| compound | system | method | remark | result |
|---|---|---|---|---|
| β-Si₃N₄(0001) surface with 6.0 NH₂ and 6.0 NH groups per nm² | etch step (*N)2(*NH)Si(NH2) + HF(g) + HF(g) → (*N)(*NH)SiF(NH2) + *NH + HF(g) (HF breaking the Si-N back bond (to *N), with a second HF as the proton's relay), surface area of 1.50 nm² per cell | r2SCAN+rVV10 | this method missed its lab check on barriers; a higher saddle may lie on the way; the saddle covers only a later part of the step; the saddle covers only part of the step | reverse barrier from an intermediate 0.12 eV |
| AsGaIn≡As• near Al₂O₃ on As-terminated In₀.₅Ga₀.₅As(001) | 1.3 Å into the In0.5Ga0.5As from interface 1, the upper As-terminated (001) face of In0.5Ga0.5As against Al2O3, total charge 0, reaction: As• + NH3 → As-NH2 + H | r²SCAN | one path at one site in one model; the released atom ends up bonded, not free; an end point may not be fully relaxed; may include a change elsewhere in the stack; more than one step, with one saddle converged; the path dips below its end; not checked against measurements | barrier height for the reverse reaction 0.61 eV |
| fluorinated ZnO(101̄0) in the wurtzite structure, 11.9×10¹⁴ F/cm² | ligand transfer F* + B(OCH3)3 → OCH3* + BF(OCH3)2, which hands OCH3 to a top Zn atom (originally bonded to 4 F and 1 O), surface area of 1.34 nm² per cell | r2SCAN+rVV10 | this method missed its lab check on barriers; a higher saddle may lie on the way; a lower path may exist; the saddle covers only part of the step; the surface is metastable, as it has a lower form | barrier for the reverse step, starting from the adsorbed products 0.02 eV |
| regular nitrogen atom near the interface of Si₃N₄ on silicon(001) | 0.1 Å into the Si from interface 1, total charge +1, reaction: H in a bond of the channel → H on the interface's N | HSE | one path at one site in one model; the products have a lower arrangement; not checked against measurements | barrier height for the reverse reaction 1.30 eV; reaction energy -0.18 eV |
| InF₃(011̄2) facet | ligand transfer F* + BCl3 → Cl* + BFCl2, which hands Cl to a top In atom (originally bonded to 6 F), surface area of 1.17 nm² per cell | ωB97M-V//r2SCAN+rVV10 | r2SCAN+rVV10 missed its lab check on barriers; a lower path may exist; the saddle may be that of another motion | barrier for the reverse step, starting from the adsorbed products 0.88 eV |
| unsaturated bond on a Si atom bonded to three O atoms, close to the interface of SiO₂ on Si₀.₇₅Ge₀.₂₅(001) strained to match Si | 3.6 Å into the amorphous SiO2 from interface 2, total charge 0, reaction: Si-H + H2S → Si-SH + H2 | HISS | one path at one site in one model; the products have a lower arrangement; not checked against measurements | barrier height for the reverse reaction 2.16 eV; reaction energy -0.13 eV |
| bare Cu(111) facet | reaction Pt(MeCp)Me3 → Pt(MeCp)Me2* + Me* (dissociative adsorption), A = 0.88 nm² per surface cell | r2SCAN+rVV10 | this method missed its lab check on barriers; a higher saddle may lie on the way; crowded by its periodic images; other bonds change too | activation energy for the back reaction 1.23 eV |
| H-covered InN(000-1) | reaction H* + H* → H2(g) (recombinative desorption) at two neighbouring top atoms (N-H and N-H), H on three top atoms in four, 1.30 nm² cell | rev-vdW-DF2//r2SCAN+rVV10 | r2SCAN+rVV10 missed its lab check on barriers; a spin crossing wasn't calculated; its electronic state is in doubt | ΔE‡_rev (adsorbed products) 0.17 eV |
| hydroxylated α-quartz SiO₂(0001) with 9.7 geminal silanols per nm² | etch step (*O)2Si(OH)2 + HF(g) + NH3(g) → (*O)2SiF(OH) + H2O(g) + NH3(g) (HF replacing OH, with NH3 as the proton's relay), surface area of 1.44 nm² per cell | ωB97M-V//r2SCAN+rVV10 with a CCSD(T) cluster correction | r2SCAN+rVV10 missed its lab check on barriers; a barrierless path may exist; a higher saddle may lie on the way; the saddle covers only a later part of the step; the saddle covers only part of the step; the saddle may be that of another motion | barrier for the reverse step, starting from the adsorbed products 0.44 eV |
| ordinary near-interface O atom in the a-Al₂O₃/SnO(001) system | 6.0 Å into the amorphous Al2O3 from interface 1, total charge +1, reaction: O-H → H on another O, sought towards the channel's middle | r2SCAN+rVV10 | one path at one site in one model; the products have a lower arrangement; not checked against measurements | barrier height for the reverse reaction 0.13 eV; reaction energy 0.46 eV |
| bare InP(110) surface | reaction Ti(NMe2)4 → Ti(NMe2)3* + NMe2* (dissociative adsorption), A = 1.47 nm² per surface cell | ωB97M-V//r2SCAN+rVV10 | r2SCAN+rVV10 missed its lab check on barriers; a higher saddle may lie on the way; the saddle covers only a later part of the step; the saddle covers only part of the step; the saddle may be that of another motion | activation energy for the back reaction 0.07 eV |
| Si dangling bond back-bonded to two Si and one O near the HfSiO₄/Si(001) interface | 0.7 Å into the Si from interface 1, the upper (001) face of Si against HfSiO4, total charge +1, reaction: Si-H + H on an anion → bare Si + H2 | HSE | one path at one site in one model; this method missed its lab check | barrier height for the reverse reaction 0.10 eV |
| bare rutile TiO2(110) | reaction H2 → H* + H* (dissociative adsorption), 1.15 nm² cell | RPBE//r2SCAN+rVV10 | r2SCAN+rVV10 missed its lab check on barriers; a product with both H on O may be much lower; sensitive to the slab's thickness | activation energy for the back reaction 0.33 eV |
| Ru(101̄0) with 1.1×10¹⁴ cm⁻² F adsorbed on the terrace | etch step *RuO2F + *F → RuO2F2(g) (the Ru is an adatom, and takes F from the terrace), surface area of 0.92 nm² per cell | r2SCAN+rVV10 | not checked against measurements; a higher saddle may lie on the way; its electronic state is in doubt; r2SCAN+rVV10's magnetism here may be an artefact | barrier for the reverse step, starting from the adsorbed products 0.25 eV |
| Ge(100)-(2×1) surface with one OH and one H per dimer (all OH on the same side of the dimer row) | etch step (*Ge)2(*GeH)Ge(OH) + HBr(g) → (*Ge)2(*GeH)GeBr + H2O(g) (HBr replacing OH), at the Ge (initially O 1.80 Å, Ge 2.44/2.45/2.52 Å) where the 1.80 Å bond breaks, 1.28 nm² cell area | HSE06-D3(BJ)//r2SCAN+rVV10 | r2SCAN+rVV10 missed its lab check on barriers; a higher saddle may lie on the way; the saddle covers only a later part of the step; the saddle covers only part of the step | ΔE‡_rev (adsorbed products → TS) 0.72 eV |
| amorphous Ta₂O₅ slab terminated with OH at an areal density of 4.7 nm⁻² | etch step *Ta + *OH + HCl(g) + H2O(g) → *Ta-Cl + H2O(g) + H2O(g) (HCl turning OH into H2O, with H2O as the proton's relay), initial Ta coordination: O at 1.90, O at 1.90, O at 1.90, O at 2.04, O at 2.09, O at 2.10 Å, lateral cell area 1.27 nm² | HSE06-D3(BJ)//r2SCAN+rVV10 | not checked against measurements; a higher saddle may lie on the way; one patch of a glass that a learned potential made; the saddle covers only a later part of the step; the saddle covers only part of the step; the surface is metastable, as it has a lower form | ΔE‡_rev (adsorbed products → TS) 0.08 eV |